According to harmonic transition-state theory on r2SCAN+rVV10//rev-vdW-DF2, the reaction Ti(CH3CH(CH3)O)(CH3C(CH3)O)* → Ti(CH3CH(CH3)O)* + CH3C(CH3)O* on Si/Ti-terminated Ti5Si3(0001) (remark: the same calculation in rev-vdW-DF2 missed its lab check on barriers; run without spin, with rev-vdW-DF2's change with spin added; the program warned about an electronic state; the saddle has no imaginary mode on a rigid slab) has a log10 of the forward rate constant in s⁻¹ at 200 °C of 6.8, a log10 of the forward rate constant in s⁻¹ at 300 °C of 7.8, a log10 of the forward rate constant in s⁻¹ at 400 °C of 8.5 and a log10 of the reverse reaction rate per site in s⁻¹ at unit coverages and 300 °C of 9.5. At the r2SCAN+rVV10 level, the clean Ir(100) surface after uptake of 10.2 O atoms/nm² (periodic surface cell, 1.18 nm² in area) (remark: a rebuilt layer, which a real surface needn't reach) shows a mean Bader charge of added O bonded to 2 Ir of -0.71 e and a mean O-Ir bond distance for added O coordinated to 2 Ir of 1.928 Å. At the HISS level, aluminum on the silicon site neighboring aluminum on the silicon site (Al(Si)–Al(Si)) in 4H-SiC (both on k sites of Si, spin moment 2 μB in charge state 0 and 1 μB in charge state -1, metastable in charge state -1) (remark: the spin is unsure; such values missed their lab check) shows an energy of the effective phonon mode at charge 0, 1D configuration coordinate for the 0/-1 transition of 45 meV, a ΔE_rel at q = -1, initial geometry q = 0 of 0.38 eV, a Huang–Rhys factor in charge state -1, starting from the geometry of charge state 0 of 4.9, an energy of the effective phonon mode at charge -1, 1D configuration coordinate for the 0/-1 transition of 71 meV and a spectral width of the emission at T = 0 K (e⁻ capture, initial q = 0) of 0.47 eV. At the r2SCAN+rVV10 level, the etch step (*Ge)SiH2F → *GeF + SiH2(g) (SiH2 leaving) on (111)-oriented germanium in which every top surface atom carries one H atom (simulation box with 1.25 nm² in-plane area) (remark: its k-points omit Γ, so the gap may be too wide) shows a calculated E_g of the thin slab before reaction, surface states included of 1.48 eV. At the harmonic transition-state theory on RPBE//rev-vdW-DF2 level, *CF₃CHO → *CF₃CO + *H over Rh(100) shows a log10 of the forward rate constant in s⁻¹ at 200 °C of 12.5, a log10 of the forward rate constant in s⁻¹ at 300 °C of 12.6, a log10 of the forward rate constant in s⁻¹ at 400 °C of 12.7, a log10 of the reverse reaction rate per site in s⁻¹ at unit coverages and 300 °C of 6.1 and a log10 of the fraction of gas-phase collisions with the surface that lead to reaction at 300 °C of -2.2. According to HISS, the indium vacancy neighboring magnesium on the indium site (V(In)–Mg(In)) in c-In₂O₃ (In sites: CN = 6 to O, d_avg = 2.18 Å, and CN = 6 to O, d_avg = 2.19 Å, M = 0 μB (q = -2), 1 μB (q = -3), metastable at q = -2) (remark: one charge is never the lowest (negative U); a lower electronic state was found; the pair isn't bound at some charges; one vibration describes it poorly; from an extrapolated curve; such barriers missed their lab check, and real ones can be far lower) has a Marcus activation energy for electron capture by the defect in charge state -2 of 0.66 eV. At the rev-vdW-DF2 level, Ni in place of one Mo atom 3.0 Å below the Mo(100) surface shows a h_Ni above the clean-surface top atomic plane of -3.08 Å, a Ni displacement from the ideal lattice site of 0.07 Å, a shortest Ni–Mo distance of 2.67 Å, a Ni Bader charge of -0.38 e and a maximum displacement of the host atoms of 0.22 Å. At the transition-state theory on HSE06-D3(BJ)//r2SCAN+rVV10 with a ωB97M-V cluster correction level, the etch step (*O)3Si(OH) + H2O(g) + H2O(g) → (*O)2Si(OH)2 + *OH + H2O(g) (H2O breaking the Si-O back bond, with a second H2O as the proton's relay) on α-cristobalite SiO2(101) with 4.9 NH2 per nm² (1.63 nm² cell) (remark: r2SCAN+rVV10 missed its lab check on barriers; a lower path may exist; the surface is metastable, as it has a lower form) shows a log10 of the elementary-step rate constant in s⁻¹ from the adsorbed state at T = 25 °C of -17.7, a log10 of the elementary-step rate constant in s⁻¹ from the adsorbed state at T = 250 °C of -5.2 and a log10 of the elementary-step rate constant in s⁻¹ from the adsorbed state at T = 600 °C of 1.4. According to r2SCAN ΔSCF on r2SCAN+rVV10 geometries, a surface Zn atom (bonded to O and 2 F, and to O of the adsorbate; 0.3 Å below the adsorbate-free surface's top heavy atom) beside intact adsorbed acetylacetone (enol) on fluorinated wurtzite ZnO(10-10), with 11.9 F per nm² (coverage 0.75 per nm²) (remark: its lab check passed, but had no case like this; the surface is metastable, as it has a lower form; at best metastable, as a reacted form is lower; a bond of the surface opens) has a XPS chemical shift of Zn 2p3/2 from the substrate component of 0.58 eV, a ΔBE_initial(Zn 2p3/2) vs. substrate peak of -0.18 eV and a core-hole screening contribution to the Zn 2p3/2 BE shift relative to the substrate signal of 0.76 eV. According to ωB97M-V//ωB97X-D3(BJ), gaseous CoCp(CO)(NCMe) (name: (acetonitrile)(carbonyl)(cyclopentadienyl)cobalt) (remark: not checked against measurements; the double hybrid and the other functionals disagree; a ground state's spin is unsure) has an IP_vert of 5.73 eV and an AIE of 5.50 eV. At the r2SCAN ΔSCF on r2SCAN+rVV10 geometries level, a C atom (in C12H29N3Ta; bonded to N and 3 C) of the adsorbed product of the step O-H* + Ta(NtBu)(NEt2)3 → O-Ta(NtBu)(NEt2)2* + HNEt2 on hydroxylated α-Al₂O₃(0001) slab carrying 15.3 bridging OH groups per square nanometer of surface (0.73 nm⁻² coverage) (remark: its lab check passed, but had no case like this; the product may have lower forms) shows a C 1s core-level binding energy (CLBE, from the surface's pre-adsorption vacuum level, aligned to one measured peak) of 289.75 eV. According to r2SCAN ΔSCF, amorphous Ga-Zn-O with Ga:Zn = 2:1 (quenched sample no. 3, free of defects) (remark: such values missed their lab check; a learned potential made the glass) has an average O 1s − Ga 2p core-level binding energy difference minus that of crystalline β-Ga₂O₃ of -0.10 eV and a shift in the average binding-energy separation (O 1s minus Zn 2p) with respect to crystalline ZnO of -0.12 eV. According to RPBE at r2SCAN's lattice, tungsten on the hafnium site neighboring silicon on the hafnium site (W(Hf)–Si(Hf)) in baddeleyite-type HfO₂ (charge 0, C1 symmetry, local vibrational mode: the highest of 2, mainly a stretch of O-Si) (remark: its lab check passed, but had no case like this) has a harmonic vibrational wavenumber of 906 cm⁻¹. At the r²SCAN level, an O atom (bonded to 1 In, 1 Ga and 1 Zn; 2.78 Å from the defect) at an O vacancy (charge +2; the missing O was bonded to 2 In and 2 Zn; nearest metals In at 2.0 Å, In at 2.2 Å, Zn at 2.6 Å, Zn at 2.9 Å and Zn at 3.1 Å) in amorphous In-Ga-Zn-O (In:Ga:Zn = 3:1:1) (remark: not checked against measurements; a learned potential made the glass; includes a lasting rearrangement of the glass; without the cell's charged background, about 0.2 eV higher per unit of positive charge; with the core hole its sign may differ) shows an initial-state O 1s core-level binding energy shift relative to the O average in the defect-free film of -0.11 eV and an initial-state O 1s core-level binding energy shift relative to the same atom in the defect-free structure of 0.45 eV. According to r2SCAN + one-dimensional multiphonon theory with HSE06 coupling, the hydrogen interstitial neighboring the gallium vacancy (Hᵢ–V(Ga)) in monoclinic Ga₂O₃ (gallium site having 4 oxygen neighbours, mean distance 1.84 Å, excess of spin-up over spin-down worth 2 μB at charge 0 and 1 μB at charge -1, charge 0 relaxed to a metastable form) (remark: one charge is never the lowest (negative U); the spin is unsure; from an extrapolated curve; other routes probably dominate; such values missed their lab check badly, and real capture can be far faster) has a direct multiphonon electron capture cross-section at room temperature, charge state 0 of 1.6e-24 cm². At the r²SCAN level, interstitial C at the Lomer edge dislocation in C in #227 (Burgers vector 1/2⟨110⟩, line along ⟨110⟩, glide plane (001), core structure: 5/7 ring, one defect per 10.1 Å of line) (remark: the crystal between the cell's cores is strongly sheared) shows a distance of the lowest-energy site from the dislocation core centre, charge state 0 of 0.9 Å and an excess Voronoi cell volume in the defect-free core at its preferred segregation site (charge state 0) of 14.1 %. At the rev-vdW-DF2 level, CH₃NH* → CH₃* + NH* on the Al/Cu-terminated θ-CuAl₂(101) surface shows a C-N bond length in the transition state (breaking bond) of 2.24 Å, a modulus of the imaginary harmonic frequency of the transition structure on a rigid slab of 477 cm⁻¹, a net charge on the adsorbate at the saddle point (Bader partitioning) of -1.31 e and an E_ZPE(TS) − E_ZPE(IS) of -0.17 eV. According to PBEsol on HSE06 geometries, cobalt on the hafnium site (Co(Hf)) in HfZrO₄ in #7 (polar orthorhombic phase, Hf and Zr in alternate (001) planes, charge -2, spin 3/2, about C1 symmetry, nucleus: O with 1 Hf at 2.09 Å, 2 Zr at 2.11 to 2.19 Å and 1 Co at 2.26 Å, 2.26 Å from the atom with the most spin) (remark: the sign means little, as η is near 1) has a ¹⁷O quadrupolar coupling constant C_Q of 0.57 MHz. At the PBEsol at r2SCAN's lattice level, Be on Al's site next to Ti on Al's site in wurtzite AlN in P63mc (charge +1, Cs symmetry) shows an average Be–N bond length over 2 bonds to the defect Be of 1.711 Å. At the ωB97M-V/C-PCM//B3LYP-D4 level, the aqueous cleavage of the Si-Si bond of SiF3-Si(OH)3 (a cluster model of silicon) by F⁻ (3 further explicit waters, etchant at 1 mol/L, an alternative to the lowest path found, associative path) (remark: this method missed its lab check; rough, as a constrained structure stands in for a saddle) shows a Gibbs free energy of activation ΔG‡ at 25 °C for the greatest climb from the reactants or any previously reached minimum of 93.4 kJ mol⁻¹. At the binary-encounter-Bethe (BEB) theory on G0W0 levels//ωB97X-D3(BJ) level, gaseous CClI3 (name: chlorotriiodomethane) (remark: not checked against measurements) shows an electron-impact ionisation rate coefficient for Maxwellian electrons at kT = 2 eV of 1.1e-15 m³/s, an electron-impact ionisation rate coefficient for Maxwellian electrons at kT = 3 eV of 7.9e-15 m³/s, an electron-impact ionisation rate coefficient for Maxwellian electrons at kT = 5 eV of 4.4e-14 m³/s and an electron-impact ionisation rate coefficient for Maxwellian electrons at kT = 10 eV of 1.9e-13 m³/s. According to HISS, O-deficient site (V_O) with added H close to the a-HfO₂/a-SiO₂ interface (in the amorphous SiO₂, 5.5 Å away from interface 1) (remark: one site in one model; one charge is only metastable; the passivant doesn't stay bonded at the defect; the same calculation in HSE06 missed its lab check) has a (+2/+1) charge transition level above the VBM of amorphous HfO₂ of -0.50 eV. According to binary-encounter-Bethe (BEB) theory on Hartree-Fock orbitals with an ωB97M-V threshold, gaseous TeCl (name: tellurium monochloride) (remark: this method missed its lab check) has a maximum of the total ionization cross section σ_ion(E) for electron collisions of 8.29 Å². According to PBEsol on r2SCAN geometries, Co migration by the vacancy mechanism in Ru2Al3 in I4/mmm (on Ru's site, paired with a vacancy of Ru, rich limits set by the pure elements or spontaneous vacancies, ignoring other compounds) (remark: the same calculation in r2SCAN missed its lab check; an upper bound; diffusion in real samples may be far faster) has an E_a for diffusion, equilibrium c_v, Ru-rich of 5.51 eV and an E_a for diffusion, equilibrium c_v, Al-rich of 3.83 eV. At the PBEsol on rescaled r2SCAN geometries level, a free-standing 0.64 nm diameter [110] nanowire of Mo₃Si in #223 (15 atoms per unit cell, composition Mo₁₁Si₄) (remark: this method missed its lab check on elements' work functions) shows a work function of 3.78 eV. According to PBEsol, the band of the rock of CH3 bonded to Si (mixed with the antisymmetric Si-C stretch of CH3 bonded to Si; the 2nd highest in wavenumber of 3 such; 2 modes per cell) at the reacting site after the step SiMe3(NMe2) → SiMe3* + NMe2* on pristine Au(111) (computational cell 1.2 nm² in area) (remark: such values missed their lab check in r2SCAN+rVV10; the real surface's full reconstruction is left out; the product may have lower forms) has an intensity-weighted average harmonic wavenumber of 720 cm⁻¹. According to PBEsol + non-self-consistent spin-orbit coupling on rescaled r2SCAN geometries, a free-standing 1.03 nm thick (100) film of Ta₂Si in #140 (10-layer slab, Si-terminated on both sides) has a density of states at the Fermi level of 0.439 states/(eV atom). At the PW6B95-D3(BJ)//ωB97X-D3(BJ) level, the gas-phase abstraction B(CH3)3 + NH2 → B(CH2)(CH3)2 + NH3 shows a ΔH_r(T = 298 K) of -45.7 kJ mol⁻¹. According to RPBE on rescaled r2SCAN geometries, a free-standing 0.44 nm thick (10-10) film of Pt₂Al₃ in #164 (4 atomic layers thick, Al-terminated top and bottom, current in the [12̄10] direction at 300 K) (remark: not checked against measurements) has a ballistic conductance per unit width of 3.17 G₀/nm, a Sharvin conductance per unit cross section G_Sh/A of 0.554 ×10¹⁵ S/m², a Sharvin conductance per unit area relative to the bulk value of 1.17 and a CRTA conductivity divided by the bulk value at identical τ of 0.854. At the LAK on r2SCAN geometries level, an In atom (neighbours O at 2.09, 2.12, 2.13, 2.16 and 2.26 Å; H at 2.34 Å; nearest metal Ga at 3.02 Å; 2.34 Å from the defect) at an O vacancy holding one H (charge 0; as H on metal; the missing O was bonded to 2 In, 1 Ga and 1 Zn; nearest metals Ga at 1.8 Å, In at 2.0 Å, In at 2.5 Å, Zn at 2.6 Å and In at 3.2 Å) in low-density a-InGaZnO₄ (ρ = 5.53 g/cm³) (remark: a learned potential made the glass; this form is never the stable one in HSE06) shows a s-projected atomic spin population (PAW sphere) of 0.002 electrons, a p-orbital spin population in the atom's PAW sphere of 0.002 electrons and a d component of the site-projected spin magnetisation (PAW sphere) of 0.002 electrons. At the harmonic transition-state theory on optB88-vdW//rev-vdW-DF2 level, the reaction SiH3CH3* → SiH2CH3* + H* on Si-terminated CoSi2(111) precovered with 9.9 Cl per nm² (1.12 nm² cell) (remark: the same calculation in rev-vdW-DF2 missed its lab check on clean surfaces' barriers; the surface itself rearranges; the layer has a lower arrangement that the search missed; the layer rearranges into a higher form than its reference, and a lower one may exist; may include a further rebuilding of the surface) shows a log10 of the forward rate constant in s⁻¹ at 200 °C of -15.3, a log10 of the forward rate constant in s⁻¹ at 300 °C of -10.8 and a log10 of the forward rate constant in s⁻¹ at 400 °C of -7.5. According to r²SCAN, a hydroxyl's H at interstitial H (charge +1) in amorphous In-Ga-Zn oxide (In:Ga:Zn = 2:2:1) (remark: such values missed their lab check, which had only other elements; a learned potential made the glass; some sites include a lasting rearrangement of the glass) has a size of the quadrupole coupling C_Q of ²H, mean over the 4 sites where its O is bonded to 3 In of 0.218 MHz.